* UIr2Zn20 in Fd-3m: r²SCAN Zn 3d orbital occupancy per atom 10, E_F-referenced center of mass of the occupied Zn 3d partial DOS -7.59 eV
* Ti₂Cr₄Si₅ in Ibam, #72: r²SCAN E_f -0.48 eV per atom
* HfRhP in Pnma, #62: r²SCAN EFG V_zz (Hf) -8.26 ×10²¹ V/m², asymmetry parameter η of the Hf EFG tensor 0.06, magnitude of the Hf quadrupole coupling constant 673 MHz, highest nuclear quadrupole resonance frequency of hafnium 144 MHz, EFG V_zz (Rh) -1.02 ×10²¹ V/m², asymmetry parameter η of the Rh EFG tensor 0.69
* SrAc₃Fe₄O₁₂ in Amm2, #38: r2SCAN+U E_f -2.69 eV per atom
* LaAu₂Al₄ in Pnma, #62: r²SCAN mean atoms-in-molecules (AIM) charge on La 1.31 e, mean atoms-in-molecules (AIM) charge on Au -3.26 e, mean atoms-in-molecules (AIM) charge on Al 1.30 e
* HfFeCo2B in P4/mmm: r²SCAN Hf 5d orbital occupancy per atom 3.0, E_F-referenced center of mass of the occupied Hf 5d partial DOS -3.20 eV, Fe 3d orbital occupancy per atom 6.9, E_F-referenced center of mass of the occupied Fe 3d partial DOS -2.38 eV, Co 3d orbital occupancy per atom 7.9, E_F-referenced center of mass of the occupied Co 3d partial DOS -2.43 eV
* Rb2ErInI6 in R-3: r2SCAN+rVV10 (remark: 4f levels left out) convex hull distance ΔE_hull 34 meV/atom, density ρ 4.43 g/cm^3, E_form (SOC) -1.388 eV per atom
* Cs8At3Br4 in C2/m: r2SCAN+rVV10 atomic volume 57.1 Å3/atom
* Y₂Pd₃ZnSi₄ in P-4m2, #115: r²SCAN E_f -0.83 eV per atom
* K₂DySbTe₄ in P2/m, #10: r2SCAN+rVV10 shifted to the HSE06 gap RI (long-wavelength limit) 3.01, electronic contribution to the dielectric constant 9.05, n at 589 nm 3.98, Δn (long-wavelength limit) 0.400, 589 nm birefringence 1.207, absorption threshold for vertical transitions at α = 1 μm⁻¹ 1.93 eV
* Sr₃Rh₃Zn in Cmcm, #63: r²SCAN reflectance trough wavelength 410 nm, reflectance at the dip 45 %
* K2Bi2PaS6 in C2/m: r2SCAN+rVV10 convex hull distance ΔE_hull 36 meV/atom, E_coh 4.14 eV per atom, density ρ 4.78 g/cm^3, E_form (SOC) -1.138 eV per atom
* Ba4CaB3N6 in Im-3m: r²SCAN imaginary part of the interband dielectric function at 0.5 eV 19, imaginary part of the interband dielectric function at 0.75 eV 7.5, imaginary part of the interband dielectric function at 1 eV 1.4, imaginary part of the interband dielectric function at 1.25 eV 0.71, imaginary part of the interband dielectric function at 1.5 eV 0.61, imaginary part of the interband dielectric function at 2 eV 1.5
* CoSi(BO₃)₂ in R-3, #148: r2SCAN+U electron density-of-states effective mass 23 m_0, N_C (300 K) 2.7e+21 cm^-3, CB1–CB2 separation within the CBM spin channel 1.03 eV, energy offset to the CBM of the other spin channel 2.26 eV, hole effective mass 8.2 m_0, m*_DOS,h 13 m_0
* BiCdS2Cl in Pnma: r²SCAN calculated lowest direct energy gap with spin–orbit effects 1.80 eV
* KCaScCl₆ in P-31c, #163: r2SCAN+rVV10 C11 40.9 GPa, C12 22.9 GPa, C13 13.4 GPa, C33 16.8 GPa, C44 9.8 GPa, C15 4.5 GPa
* YCoRh₂B in P4/mmm, #123: r²SCAN L* 81, CIELAB a* (+ red, − green) -4, b* (CIELAB color) 2, colour coordinate C* (CIELAB) 4
* Y₂Pd₄Al₃ in Cmce, #64: r²SCAN EFG V_zz (Y) 3.32 ×10²¹ V/m², asymmetry parameter η of the Y EFG tensor 0.06
* LaZrSbO₆ in P312, #149: r2SCAN shifted to the HSE06 gap refractive index perpendicular to the c axis at 589 nm 1.97, refractive index at 589 nm for light polarized along c 1.90
* RbLiRuCl₆ in P312, #149: r2SCAN+rVV10 convex hull distance ΔE_hull 63 meV/atom, E_coh 3.31 eV per atom, density ρ 2.72 g/cm^3
* C14H17FN2O2S in P21: r2SCAN+SOC spin splitting of the valence band 0.00 meV, spin splitting of the conduction band 0.00 meV
* BaLaCuRuO6 in I-4: r2SCAN+U atomic volume 12.7 Å3/atom
* C12H11IN2S in Cc: r2SCAN+rVV10 E_f 0.00 eV per atom
* Sc₄RhZn₃ in Pmmm, #47: r²SCAN reflectivity at 450 nm 43 %, reflectivity at 550 nm 45 %, reflectivity at 633 nm 50 %, reflectivity at 650 nm 51 %
* RaAtBr in Pnma, #62: r2SCAN+rVV10 mean atoms-in-molecules (AIM) charge on Ra 1.56 e, mean atoms-in-molecules (AIM) charge on At -0.74 e, mean atoms-in-molecules (AIM) charge on Br -0.82 e
* LaPdPt2 in P4/mmm: r²SCAN imaginary part of the interband dielectric function at 3 eV 17, imaginary part of the interband dielectric function at 5 eV 13
* FePd₈Al₂ in C2/m, #12: r²SCAN C11 256 GPa, C12 139 GPa, C13 114 GPa, C22 226 GPa, C23 148 GPa, C33 266 GPa
* V₄Sn₂CN in P-3m1, #164: r²SCAN E_f -0.55 eV per atom
* Y₂Cu₃Al in P6₃/mmc, #194: r²SCAN electronic DOS at the Fermi energy 0.48 per eV per atom
* NaAgZn2Cl6 in C2/c: r2SCAN+rVV10 E_f -1.41 eV per atom
* SrMg₁₁Al in C2/m, #12: r²SCAN width of the hyperbolic region 0.00 eV, interband ε_2 averaged over 800–2500 nm 69
* AcNpO5 in Immm: r²SCAN convex hull distance ΔE_hull 0.0 meV/atom, E_coh 6.24 eV per atom, density ρ 7.12 g/cm^3, E_form (SOC) -3.138 eV per atom